- Mn5Si3-type Zr₅Si₃ (No. 193), silver atom occupying a zirconium lattice site (8-fold site), site fraction 1/20: AM05 density of states N(E) averaged over approximately EF ± 0.4 eV 0.581 states/eV per atom
- LaNi₂GeN (No. 63): PET-OMat-S (machine-learned potential) softest optical mode frequency at q = 0 (negative if unstable) 96.56 cm-1
- Na₆CdGe₂ (No. 12): PET-OMat-S (machine-learned potential) Hill shear modulus 9.96 GPa, VRH-averaged elastic modulus E 25.08 GPa, ν (Hill average) 0.259, speed of sound (longitudinal, polycrystalline) 3.378 km/s, shear sound speed (polycrystalline) 1.926 km/s, θD^el 211.9 K
- TiAg₂Al, (110)-oriented film, thickness of about 8 Å, with substitution of the outermost Ti by Ta: hybrid DFT (HSE06) vacuum work function 4.47 eV
- Ca₃InO (No. 221), neutral indium vacancy, 35-atom supercell, referenced to the pure elements: hybrid DFT (HSE06) (remark: doubtful: it includes the strain energy of another functional's geometry) E_f 1.51 eV
- Ga₄SnSb₂Te (No. 121), mercury atom occupying a gallium lattice site, site fraction 1/16: DFT (r2SCAN) lattice parameter along the a axis 6.166 Å, lattice constant c 12.48 Å, average distance from the dopant site to its 4 nearest neighbors 2.794 Å, per-atom volume change ΔV/V0 0.857 %
- MgScCu2Ga2 (P-3m1), (11-20) surface, 4.2 Å film: r2SCAN+D3(BJ) density of states N(E) averaged over approximately EF ± 0.2 eV 0.570 states/eV per atom
- τ-manganese aluminum, iridium atom occupying a manganese lattice site, site fraction 1/16: MS-PBEl density of states N(E) averaged over approximately EF ± 0.4 eV 0.525 states/eV per atom, DOS spin polarization near EF -44.01 %, net spin magnetization integrated over the cell 39.24 μB, maximum local spin moment 2.768 μB
- Ag₄ZnIn₂ (No. 12): DFT-LDA (remark: doubtful: it includes the strain energy of another functional's geometry) E_form 0.02 eV per atom
- yttrium fluoroselenide (No. 129), neutral yttrium vacancy, 24-atom supercell, referenced to the pure elements: MS-B86bl (remark: doubtful: it includes the strain energy of another functional's geometry) E_f 7.82 eV
- Y6ZrO12 (R-3), neutral O vacancy (next to 3 Y and 1 Zr), 38-atom cell: HISS density of states N(E) averaged over approximately EF ± 0.4 eV 0.498 states/eV per atom
- ordered In₀.₅Ga₀.₅P (No. 8), neutral gallium vacancy (site 2 of 2), 32-atom supercell, referenced to the pure elements: DFT (PBEsol) E_f 4.28 eV
- Ti₃W₂Zn (No. 123), (1 1 0) facet, 6.7 Å thick film: r2SCAN+SOC vacuum work function 4.65 eV
- NbSn2 (I4/mmm), (100) surface, 5.4 Å film: DFT (r2SCAN) average nearest-neighbor distance ⟨dNN⟩ 2.867 Å, film thickness measured between the outermost atomic centers 3.944 Å, shortest interatomic distance 2.595 Å
- L12 titanium trialuminide (No. 221), cadmium atom occupying a titanium lattice site, 25% Cd substitution: PBEsol+DMFT largest long-lived d-shell local moment in the paramagnetic state 0.148 μB, maximum instantaneous local moment of a d shell 1.657 μB
- BaPdAgZn, (11-20) film, about 9 Å thick, with Au for the outermost Ag: DFT (r2SCAN) vacuum work function 3.08 eV
- monazite-type calcium selenate, nitrogen atom occupying an oxygen lattice site (site 4 of 4), site fraction 1/16: hybrid DFT (HSE06) substitutional energy 4.83 eV
- CrGe₂F₆ (No. 2), atomically thin sheet, number of layers: 1: LDA+U electron affinity 2.66 eV
- CaPdO₃ (No. 63), neutral calcium vacancy, calculated in a cell of 30 atoms: optB86b-vdW calculated largest gap near EF 0.602 eV, calculated electronic gap between occupied and empty levels 0.000 eV
- La₈Pt₅AuPb₂ (No. 42): PET-OMAD-S (machine-learned potential) maximum zone-centre vibrational frequency of the computational cell 142.7 cm-1, energy of mixing ΔE_mix (reference states: La₄Au₃Pb and La₄Pt₃Pb, both in space group Pmm2) 4.249 meV/atom
- Fe₂Co₃Ni₂ (No. 160), (112̄0) facet, 4.9 Å thick film: r2SCAN+rVV10 vacuum work function 4.37 eV
- Ba2Ru3O10 (P-1), neutral H interstitial, 30-atom cell, from the pure elements: SevenNet-l3i5 (machine-learned potential) E_f -1.78 eV
- Bi₂S₂Te (No. 160): PET-OMAD-S+D3(BJ) (machine-learned potential) bulk modulus 46 GPa
- ZrPt2Se5Te (Cm): r2SCAN+D3(BJ) E_form -0.71 eV per atom